DFT results

LDA gives trigonal Ge₃C (space group P3m1, #156) (-2.4% biaxial strain in (10-10), no Poisson relaxation) a density of states within about 0.2 eV of the Fermi level of 0.209 states/eV per atom, a mean Fermi velocity of 4.584 10⁵ m/s, an energy relative to the unstrained cell of 16.44 meV/atom and a mean in-plane stress, positive in tension of -6.799 GPa.
HSE06 gives tetragonal WMo₂Ta (space group P4/mmm, #123) a density of states within about 0.2 eV of the Fermi level of 0.338 states/eV per atom and a mean Fermi velocity of 8.831 10⁵ m/s.
HSE06 gives VPt2 (space group I4/mmm) a density of states within about 0.2 eV of the Fermi level of 0.453 states/eV per atom and a mean Fermi velocity of 4.578 10⁵ m/s.
r²SCAN gives CuAl (space group Pnma) (on the lattice of AuAl) a density of states within about 0.2 eV of the Fermi level of 0.292 states/eV per atom.
r²SCAN predicts that tetragonal HfZrCuZn (space group P4mm, #99) (keeping the HfZrPdZn lattice) has a density of states within about 0.2 eV of the Fermi level of 1.078 states/eV per atom, a mean Fermi velocity of 2.146 10⁵ m/s, a Drude plasma energy (mean over directions) of 3.416 eV, a Drude plasma energy (in the basal plane) of 3.543 eV, a Drude plasma energy (along c) of 3.146 eV and a resistivity times mean free path, ρλ (mean over directions) of 12.64 10⁻¹⁶ Ω m².
TM gives BaPt3B2 (space group P6/mmm) a density of states within about 0.2 eV of the Fermi level of 0.447 states/eV per atom.
WC gives tetragonal ScAlGe (space group I4/mmm, #139) a density of states within about 0.2 eV of the Fermi level of 0.415 states/eV per atom.
optB86b-vdW predicts that cubic CmCo₂ (space group Fd-3m, #227) (remark: not the ground state; doubtful: the run may have ended in a false, metastable or unconverged electronic or spin state) has a density of states within about 0.2 eV of the Fermi level of 5.166 states/eV per atom and a largest spin moment on one atom of 0.000 μB.
r²SCAN predicts that tetragonal LaPtBi₂ (space group P4/nmm, #129) has a density of states within about 0.2 eV of the Fermi level of 0.634 states/eV per atom.
MS2 predicts that cubic ScCo₃C (space group Pm-3m, #221) has a density of states within about 0.2 eV of the Fermi level of 0.475 states/eV per atom.
LDA predicts that MgY2ScN (space group P4/mmm) has a density of states within about 0.2 eV of the Fermi level of 0.744 states/eV per atom.
rSCAN predicts that VCu3 (space group Pm-3m) (on the lattice of VIr3) has a density of states within about 0.2 eV of the Fermi level of 0.493 states/eV per atom, a mean Fermi velocity of 3.982 10⁵ m/s, a spin polarisation near the Fermi level of 4.72 % and a largest spin moment on one atom of 2.474 μB.
WC predicts that hcp Sn (space group P63/mmc) has a density of states within about 0.2 eV of the Fermi level of 0.504 states/eV per atom.
r²SCAN predicts that RuPdO2 (space group R-3m) has a density of states within about 0.2 eV of the Fermi level of 0.801 states/eV per atom, a mean Fermi velocity of 2.916 10⁵ m/s, a Drude plasma energy (mean over directions) of 4.511 eV, a Drude plasma energy (in the basal plane) of 5.442 eV, a Drude plasma energy (along c) of 1.353 eV and a resistivity times mean free path, ρλ (mean over directions) of 9.644 10⁻¹⁶ Ω m².
PBEsol gives orthorhombic Zr₂PtAl₃ (space group Cmmm, #65) a density of states within about 0.2 eV of the Fermi level of 0.614 states/eV per atom, a shear modulus (Hill average) of 67.51 GPa, a Young's modulus (Hill average) of 172.8 GPa, a Poisson's ratio (Hill average) of 0.280, a longitudinal speed of sound in a polycrystal of 5.478 km/s and a transverse speed of sound in a polycrystal of 3.030 km/s.
HSE06 predicts that cubic MgYRh₄ (space group F-43m, #216) has a density of states within about 0.2 eV of the Fermi level of 0.617 states/eV per atom.
r²SCAN+SOC predicts that hexagonal LuCuSi (space group P6₃mc, #186) (+1% biaxial strain parallel to (0001)) has a density of states within about 0.2 eV of the Fermi level of 0.152 states/eV per atom, an energy relative to the unstrained cell of 1.818 meV/atom and a mean in-plane stress, positive in tension of 1.800 GPa.
SCAN predicts that tetragonal ZrInZn₂ (space group I-4m2, #119) has a density of states within about 0.2 eV of the Fermi level of 0.718 states/eV per atom and a mean Fermi velocity of 4.722 10⁵ m/s.
LDA gives Zr3Ga (space group P63/mmc) a density of states within about 0.2 eV of the Fermi level of 0.853 states/eV per atom.
PBEsol gives rhombohedral RbReCl₆ (space group R-3, #148) (+1% biaxial strain in (10-10), no Poisson relaxation) a density of states within about 0.2 eV of the Fermi level of 0.581 states/eV per atom, a spin polarisation near the Fermi level of 99.98 %, a largest spin moment on one atom of 1.253 μB, an energy relative to the unstrained cell of 0.493 meV/atom and a mean in-plane stress, positive in tension of 0.262 GPa.
PBEsol predicts that hexagonal La₃NiAl₅ (space group P-62m, #189) has a density of states within about 0.2 eV of the Fermi level of 0.704 states/eV per atom, a shear modulus (Hill average) of 36.75 GPa, a Young's modulus (Hill average) of 93.12 GPa, an elastic constant C11 of 97.70 GPa, an elastic constant C12 of 47.41 GPa and an elastic constant C13 of 51.56 GPa.
PBEsol gives orthorhombic Ti₃Rh₂NiGaAl₂ (space group Amm2, #38) a density of states within about 0.2 eV of the Fermi level of 0.490 states/eV per atom, a shear modulus (Hill average) of 77.53 GPa, a Young's modulus (Hill average) of 201.9 GPa, a Poisson's ratio (Hill average) of 0.302, a longitudinal speed of sound in a polycrystal of 6.325 km/s and a transverse speed of sound in a polycrystal of 3.366 km/s.
HSE06 predicts that cubic Co₇In (space group Fm-3m, #225) (remark: doubtful: the cell isn't fully relaxed) has a density of states within about 0.2 eV of the Fermi level of 0.572 states/eV per atom, a spin polarisation near the Fermi level of -60.77 %, an elastic constant C11 of 81.41 GPa, an elastic constant C12 of 93.81 GPa, an elastic constant C44 of -13.41 GPa and a largest spin moment on one atom of 1.994 μB.
vdW-DF2 gives δ-Al₃Ni₂ (space group P-3m1, #164) (applied [0001]–[11-20] shear of +0.75%) a density of states within about 0.2 eV of the Fermi level of 0.272 states/eV per atom, an energy relative to the unstrained cell of 0.191 meV/atom and a shear stress of 0.560 GPa.
LDA predicts that rhombohedral Mg₅Ag (space group R32, #155) (keeping the Mg₅In lattice) has a density of states within about 0.2 eV of the Fermi level of 0.326 states/eV per atom.
r²SCAN+rVV10 gives hexagonal NbIr₃ (space group P6₃/mmc, #194) (remark: doubtful) a density of states within about 0.2 eV of the Fermi level of 0.329 states/eV per atom.
OFR2 gives tetragonal TaAgCu₂ (space group P4/mmm, #123) a density of states within about 0.2 eV of the Fermi level of 0.642 states/eV per atom and a mean Fermi velocity of 4.923 10⁵ m/s.
r²SCAN gives rhombohedral AuAlF₆ (space group R-3, #148) (keeping the CuAlF₆ lattice) (remark: doubtful: a missing or small moment may come from starting with too little spin, or none) a density of states within about 0.2 eV of the Fermi level of 1.340 states/eV per atom.
N12 predicts that trigonal Ag₃AuInSn (space group P3m1, #156) has a density of states within about 0.2 eV of the Fermi level of 0.342 states/eV per atom.
HSE12s gives tetragonal In₅N₄As (space group I-4m2, #119) a density of states within about 0.2 eV of the Fermi level of 0.096 states/eV per atom.
r²SCAN+SOC predicts that tetragonal Zr₂MoAu (space group P4/mmm, #123) has a density of states within about 0.2 eV of the Fermi level of 0.755 states/eV per atom and a mean Fermi velocity of 3.865 10⁵ m/s.
LDA predicts that rhombohedral AlNi (space group R-3m, #166) has a density of states within about 0.2 eV of the Fermi level of 0.382 states/eV per atom and a mean Fermi velocity of 6.511 10⁵ m/s.